First-principles data

r²SCAN run on amorphous In-Ga oxide (In:Ga = 1:5), Ga atom (bonded to 4 O; 3.79 Å from the defect) at interstitial H (charge -1; as H on metal; nearest metals Ga at 1.5 Å, Ga at 3.0 Å, Ga at 3.0 Å, Ga at 3.2 Å and Ga at 3.3 Å) (remark: not checked against measurements; a learned potential made the glass; usually not the lowest form at this charge; without the cell's charged background, about 0.2 eV higher per unit of positive charge; with the core hole its sign may differ) finished: initial-state Ga 1s core-level binding energy shift relative to the Ga average in the defect-free film = -0.15 eV, Ga 1s binding energy shift in the initial-state approximation, relative to the same atom without the defect = -0.02 eV
r²SCAN run on gallium zinc oxide (amorphous, 5 Ga per 1 Zn), Ga atom (bonded to 5 O; 2.77 Å from the defect) at interstitial H (charge -1; as H on metal; nearest metals Ga at 1.6 Å, Ga at 1.7 Å, Ga at 2.8 Å, Ga at 3.0 Å and Ga at 3.1 Å) (remark: not checked against measurements; a learned potential made the glass; usually not the lowest form at this charge; without the cell's charged background, about 0.2 eV higher per unit of positive charge; with the core hole its sign may differ) finished: initial-state Ga 1s core-level binding energy shift relative to the Ga average in the defect-free film = -0.37 eV, Ga 1s binding energy shift in the initial-state approximation, relative to the same atom without the defect = -0.21 eV
r²SCAN run on amorphous InGaZnO4 generated with a cooling rate of 3 K/ps, Ga atom (bonded to 4 O; 2.98 Å from the defect) at an O vacancy with one H 2.1 Å away (charge -1; as H on metal; the missing O was bonded to 2 In, 1 Ga and 1 Zn; the metals nearest to the vacant site are In at 1.3 Å, In at 2.1 Å, Ga at 2.3 Å, Zn at 2.7 Å and Ga at 3.4 Å) (remark: not checked against measurements; a learned potential made the glass; metals trap two of the electrons, and in HSE06 such forms are almost never as stable as charge +1; without the cell's charged background, about 0.2 eV higher per unit of positive charge; with the core hole its sign may differ) finished: initial-state Ga 1s core-level binding energy shift relative to the Ga average in the defect-free film = -0.11 eV, Ga 1s binding energy shift in the initial-state approximation, relative to the same atom without the defect = -0.20 eV
r²SCAN run on gallium zinc oxide (amorphous, 1 Ga per 1 Zn), Ga atom (with a share of the trapped electrons; neighbours O at 1.87, 1.93 and 1.98 Å; nearest metal Ga at 2.47 Å; 1.66 Å from the defect) at an O vacancy holding one H (charge -1; as H on metal; the missing O was bonded to 2 Ga and 2 Zn; nearest metals Ga at 1.1 Å, Ga at 1.7 Å, Zn at 2.3 Å, Zn at 2.4 Å and Zn at 3.5 Å) (remark: not checked against measurements; a learned potential made the glass; metals trap two of the electrons; without the cell's charged background, about 0.2 eV higher per unit of positive charge; with the core hole its sign may differ) finished: initial-state Ga 1s core-level binding energy shift relative to the Ga average in the defect-free film = 0.08 eV, Ga 1s binding energy shift in the initial-state approximation, relative to the same atom without the defect = -0.04 eV
r²SCAN run on amorphous phase of In-Ga-Zn-O with 2:3:1 cation stoichiometry, Ga atom (bonded to 5 O; 2.82 Å from the defect) at an O vacancy with one H 2.9 Å away (charge -1; as H on metal; the missing O was bonded to 1 In and 2 Ga; the metals nearest to the vacant site are Ga at 1.4 Å, Ga at 1.6 Å, In at 2.2 Å, Ga at 2.8 Å and Ga at 3.5 Å) (remark: not checked against measurements; a learned potential made the glass; metals trap two of the electrons, and in HSE06 such forms are almost never as stable as charge +1; without the cell's charged background, about 0.2 eV higher per unit of positive charge; with the core hole its sign may differ) finished: initial-state Ga 1s core-level binding energy shift relative to the Ga average in the defect-free film = -0.14 eV, Ga 1s binding energy shift in the initial-state approximation, relative to the same atom without the defect = -0.16 eV
r²SCAN run on amorphous In-Ga-Zn oxide (In:Ga:Zn = 1:2:1), Ga atom (bonded to 4 O; 3.88 Å from the defect) at interstitial H (charge -1; as H on metal; nearest metals In at 1.7 Å, Ga at 2.5 Å, Ga at 3.1 Å, Ga at 3.1 Å and In at 3.2 Å) (remark: not checked against measurements; a learned potential made the glass; usually not the lowest form at this charge; without the cell's charged background, about 0.2 eV higher per unit of positive charge; with the core hole its sign may differ) finished: initial-state Ga 1s core-level binding energy shift relative to the Ga average in the defect-free film = -0.14 eV, Ga 1s binding energy shift in the initial-state approximation, relative to the same atom without the defect = -0.03 eV
r²SCAN run on Ga2O3 (amorphous), Ga atom (bonded to 4 O; 3.24 Å from the defect) at an O vacancy holding one H (charge -1; as H on metal; the missing O was bonded to 3 Ga; nearest metals Ga at 1.9 Å, Ga at 1.9 Å, Ga at 2.0 Å, Ga at 2.6 Å and Ga at 3.2 Å) (remark: not checked against measurements; a learned potential made the glass; metals trap two of the electrons; without the cell's charged background, about 0.2 eV higher per unit of positive charge; with the core hole its sign may differ) finished: initial-state Ga 1s core-level binding energy shift relative to the Ga average in the defect-free film = 0.14 eV, Ga 1s binding energy shift in the initial-state approximation, relative to the same atom without the defect = 0.02 eV
r²SCAN run on amorphous In-Ga oxide (In:Ga = 1:2), Ga atom (with a share of the trapped electrons; neighbours O at 1.82, 1.98 and 1.99 Å; nearest metal Ga at 2.42 Å; 1.44 Å from the defect) at an O vacancy (charge 0; the missing O was bonded to 3 Ga; nearest metals Ga at 1.4 Å, Ga at 1.6 Å, Ga at 2.3 Å, In at 3.2 Å and In at 3.7 Å) (remark: not checked against measurements; a learned potential made the glass; includes a lasting rearrangement of the glass; with the core hole its sign may differ) finished: initial-state Ga 1s core-level binding energy shift relative to the Ga average in the defect-free film = -0.14 eV, Ga 1s binding energy shift in the initial-state approximation, relative to the same atom without the defect = 0.05 eV